{"formula": "tetragonal BiInAu4Sb2", "sg": "No. 139", "case": "arsenic incorporated on the bismuth sublattice, 1 in 4", "xc": "r²SCAN", "substitution energy E_sub [eV]": 0.23}
{"formula": "orthorhombic Pd3YBa2Sb4", "sg": "No. 21", "case": "tin incorporated on the antimony sublattice (site 2 of 3), 1 in 12", "xc": "PET-OMat-S (machine-learned potential)", "substitution energy E_sub [eV]": 0.09}
{"formula": "LaNi2Al3", "sg": "P6/mmm", "case": "Sr substituting for La, 1 in 9", "xc": "HSE", "substitution energy E_sub [eV]": 1.46}
{"formula": "hexagonal MoZrHfN3", "sg": "No. 186", "case": "tungsten incorporated on the molybdenum sublattice, 1 in 8", "xc": "vdW-DF", "remark": "doubtful: it includes the strain energy of another functional's geometry", "substitution energy E_sub [eV]": 0.22}
{"formula": "ScNi2Ag", "sg": "P4/mmm", "case": "Hf substituting for Sc, 1 in 8", "xc": "GGA-PBEsol", "substitution energy E_sub [eV]": 0.50}
{"formula": "cubic BaFeO3", "sg": "Pm-3m", "case": "Al substituting for Fe, 1 in 7", "xc": "GGA-PBEsol", "substitution energy E_sub [eV]": -3.30}
{"formula": "atokite (SnPd3)", "case": "yttrium incorporated on the tin sublattice, 1 in 8", "xc": "GGA-PBEsol", "substitution energy E_sub [eV]": -1.18}
{"formula": "La2ZnPtO6", "sg": "P21/c", "case": "Se substituting for O (site 3 of 3), 1 in 24", "xc": "GGA-PBEsol", "substitution energy E_sub [eV]": 4.11}
{"formula": "monoclinic GeS2", "sg": "No. 7", "case": "silicon incorporated on the germanium sublattice (site 5 of 6), 1 in 12", "xc": "DFT-LDA", "remark": "doubtful: it includes the strain energy of another functional's geometry", "substitution energy E_sub [eV]": -0.98}
{"formula": "hexagonal SnGaHf4N2", "sg": "No. 187", "case": "tantalum incorporated on the hafnium sublattice (site 2 of 2), 1 in 16", "xc": "SevenNet-l3i5 (machine-learned potential)", "substitution energy E_sub [eV]": 1.08}
{"formula": "orthorhombic Ni3La4O8", "sg": "No. 69", "case": "iridium incorporated on the nickel sublattice (site 1 of 2), 1 in 6", "xc": "r2SCAN+rVV10", "remark": "doubtful: the cells may be in different spin or electronic states, so their differences needn't come from the stated change", "substitution energy E_sub [eV]": 0.64}
{"formula": "SrAgVO4", "sg": "P21/m", "case": "Ti substituting for V, 1 in 4", "xc": "BEEF-vdW", "remark": "doubtful: it includes the strain energy of another functional's geometry", "substitution energy E_sub [eV]": 0.60}
{"formula": "T′-CuLa2O4", "sg": "No. 139", "case": "tellurium incorporated on the copper sublattice, 1 in 5", "xc": "optPBE-vdW", "remark": "doubtful: it includes the strain energy of another functional's geometry", "substitution energy E_sub [eV]": 0.28}
{"formula": "monoclinic Sn2Be2P3As", "sg": "No. 5", "case": "lead incorporated on the tin sublattice, 1 in 12", "xc": "HSE", "substitution energy E_sub [eV]": 0.84}
{"formula": "Hf2TiN3", "sg": "P21/m", "case": "S substituting for N (next to 5 Hf and 1 Ti), 1 in 12", "xc": "r²SCAN", "remark": "doubtful: two programs disagree under PBEsol", "substitution energy E_sub [eV]": 3.02}
{"formula": "orthorhombic In3Au4MgSr2", "sg": "No. 21", "case": "platinum incorporated on the gold sublattice (site 1 of 3), 1 in 12", "xc": "r²SCAN", "substitution energy E_sub [eV]": -0.37}
{"formula": "MgC2", "sg": "P42/mnm", "case": "Ir substituting for Mg, 1 in 16", "xc": "DFT-LDA", "remark": "doubtful: it includes the strain energy of another functional's geometry", "substitution energy E_sub [eV]": 2.55}
{"formula": "cubic MgBa3O", "sg": "No. 221", "case": "tin incorporated on the magnesium sublattice, 1 in 8", "xc": "r2SCAN+rVV10", "remark": "doubtful: it includes the strain energy of another functional's geometry", "substitution energy E_sub [eV]": -2.25}
{"formula": "rhombohedral PbAgNa2Cl6", "sg": "No. 146", "case": "sulfur incorporated on the chlorine sublattice (site 2 of 2), 1 in 24", "xc": "HSE", "remark": "doubtful: it includes the strain energy of another functional's geometry", "substitution energy E_sub [eV]": 1.99}
{"formula": "AlB2-type YB2", "sg": "No. 191", "case": "fluorine incorporated on the boron sublattice, 1 in 36", "xc": "r2SCAN+SOC", "substitution energy E_sub [eV]": -1.30}
{"formula": "tetragonal Ti2C", "sg": "No. 141", "case": "ruthenium incorporated on the titanium sublattice, 1 in 16", "xc": "optB88-vdW", "remark": "doubtful: it includes the strain energy of another functional's geometry", "substitution energy E_sub [eV]": 1.35}
{"formula": "tetragonal Au2Pd5Fe", "sg": "No. 139", "case": "chromium incorporated on the iron sublattice, 1 in 4", "xc": "r²SCAN", "substitution energy E_sub [eV]": -0.39}
{"formula": "orthorhombic Zn2MgO3", "sg": "No. 38", "case": "aluminum incorporated on the zinc sublattice (site 3 of 4), 1 in 8", "xc": "r²SCAN", "remark": "doubtful: it includes the strain energy of another functional's geometry", "substitution energy E_sub [eV]": -2.06}
{"formula": "FeGe2", "sg": "I4/mcm", "case": "Ni substituting for Fe, 1 in 8", "xc": "PET-OMat-S (machine-learned potential)", "substitution energy E_sub [eV]": -0.01}
{"formula": "L12 Ir3V", "case": "tin incorporated on the vanadium sublattice, 1 in 8", "xc": "GGA-PBEsol", "substitution energy E_sub [eV]": 1.65}
{"formula": "monoclinic Zn2PtTi5", "sg": "No. 12", "case": "gallium incorporated on the zinc sublattice, 1 in 8", "xc": "HSE", "substitution energy E_sub [eV]": -0.82}
{"formula": "rhombohedral RuLaBa2O6", "sg": "No. 148", "case": "selenium incorporated on the ruthenium sublattice, 1 in 4", "xc": "TM", "remark": "not the ground state; doubtful: it includes the strain energy of another functional's geometry", "substitution energy E_sub [eV]": 0.87}
{"formula": "TiAl3-type InPd3", "case": "silver incorporated on the palladium sublattice (site 1 of 2), 1 in 24", "xc": "HSE", "substitution energy E_sub [eV]": 0.32}
{"formula": "orthorhombic Mo3TiSe6Te2", "sg": "No. 44", "case": "bromine incorporated on the selenium sublattice (next to 3 Mo), 1 in 12", "xc": "HSE06+D3(BJ)", "substitution energy E_sub [eV]": 0.23}
{"formula": "9R-RuBaO3", "sg": "No. 166", "case": "bismuth incorporated on the barium sublattice (site 2 of 2), 1 in 6", "xc": "r2SCAN+SOC", "remark": "doubtful: it includes the strain energy of another functional's geometry", "substitution energy E_sub [eV]": 5.36}
{"formula": "NaBaAgSnSe4", "sg": "I-4", "case": "Pb substituting for Na, 1 in 4", "xc": "r²SCAN", "substitution energy E_sub [eV]": 2.51}
{"formula": "rhombohedral Al2Au4ScCa", "sg": "No. 166", "case": "gallium incorporated on the aluminum sublattice, 1 in 8", "xc": "PET-MAD-S 1.6 (machine-learned potential)", "substitution energy E_sub [eV]": 0.15}